2H-MoS2 (P63/mmc), interstitial Mn by r2SCAN+rVV10 (remark: this charge state isn't settled) → closest manganese–sulfur distance, charge state 0 2.14 Å